| compound | space group | method | surface energy [J/m2] |
|---|---|---|---|
| Ti1 W4(105) slab | I4/mmm | r2SCAN | 3.21 |